Q: What does DFT-HSE06 give for AgCuI2 (space group Pccm, No. 49)?
A: The computed minimum vertical gap between the valence and conduction bands is 2.51 eV.

Q: What does DFT-r2SCAN give for KPb(CO3)F (space group P-6m2)?
A: The density is 4.62 g/cm³, the energy above the convex hull of competing phases is 17 meV atom⁻¹ and the cohesive energy of the solid is 4.87 eV per atom.

Q: What does r²SCAN+rVV10 give for Ti2AlN MAX phase?
A: The density is 4.37 g/cm³, the energy above the convex hull of competing phases is -41 meV atom⁻¹, the cohesive energy of the solid is 5.92 eV per atom and the D(EF) is 0.46 per eV per atom.
In experiments on Ti2AlN (P63/mmc), the density is 4.29 g/cm³ (H phase, from X-ray lattice parameters).

Task: estimate the r²SCAN+D4 result for 1T-HfSe2 (space group P-3m1, No. 164).
Answer: density 7.24 g/cm³ and energy above the convex hull of competing phases -222 meV atom⁻¹
Experimentally, it has a density of 7.46 g/cm³.

Task: estimate the r²SCAN+rVV10 result for LuOF (space group R-3m, No. 166).
Answer: total (electronic + ionic) dielectric constant 9.6

Q: What does DFT-PBEsol give for TlBa2PbO6 (space group R-3, No. 148)?
A: The formation enthalpy is -1.57 eV per atom.

Task: estimate the r²SCAN+U result for MgVO2 (space group P4/mmm, No. 123).
Answer: site magnetic moment (max.) 2.18 Bohr magnetons, Js 0.00 T and energy gain of the FM state over the most stable alternative spin configuration -220 meV per magnetic atom

Q: What does an independent-particle absorption spectrum (r²SCAN, shifted to HSE06's gap) give for Ba2CuO2F (space group R-3m)?
A: The double refraction for 589 nm light is 0.095, the refractive index n (λ = 589 nm) is 1.87 and the computed optical absorption edge minus bandgap is 0.06 eV.

Q: What does DFT-r2SCAN give for Fe2MnSi (space group P4/mmm, No. 123)?
A: The formation enthalpy is -0.22 eV per atom.

Q: What does DFT-HSE06 give for CsRbCu2O2 (space group Amm2)?
A: The computed minimum vertical gap between the valence and conduction bands is 2.29 eV.

Task: estimate the DFT-PBEsol result for Ti4HgInC2 (space group P-6m2).
Answer: ρ(300 K) 15.1 μΩ-cm

Task: estimate the DFT-HSE06 result for BaZnAsH (space group P4/nmm, No. 129).
Answer: computed bandgap 0.94 eV

Task: estimate the optB86b-vdW result for InS (space group C2/m, No. 12).
Answer: energy of exfoliation 29.0 meV/Å²

Task: estimate the DFT-r2SCAN result for C54 TiGe2.
Answer: density 6.75 g/cm³, energy above the convex hull of competing phases 49 meV atom⁻¹, cohesive energy of the solid 4.54 eV per atom and D(EF) 0.33 per eV per atom
In experiments on TiGe2 (Fddd), the density is 6.69 g/cm³ (TiSi2 type, X-ray).

Task: estimate the PBEsol, for the best-conducting or the mean polarisation result for In3TaSe2 (space group P-6m2, No. 187) (wavelength: 633, thickness: 10).
Answer: first plasmon energy Ep (best-conducting or mean polarisation) 13.88 eV

Task: estimate the r²SCAN+D4 result for WSb2O6 (space group Fmm2).
Answer: formation enthalpy -1.85 eV per atom